We ran PBEsol on a neutral Te-on-Se antisite in BaTeSe2 [C2/c] (32-atom cell, from the pure elements) and found that its formation energy is 0.38 eV.

We ran PBEsol on a neutral As vacancy in Ni₉Ge₂As [P4/mmm, no. 123] (48-atom cell, from the pure elements) and found that its formation energy is 2.45 eV.

We ran HSE06 on a neutral N vacancy in MgY₃N [Pm3̄m, no. 221] (40-atom cell, from the pure elements) (remark: doubtful: it includes the strain energy of another functional's geometry) and found that its formation energy is 3.91 eV.

We ran r²SCAN+SOC on a neutral Ba vacancy (next to 4 Ga and 8 Pt) in Ba₂Pt₃Ga [Pmm2, no. 25] (24-atom cell, from the pure elements) (remark: doubtful: it includes the strain energy of another functional's geometry) and found that its formation energy is 3.82 eV.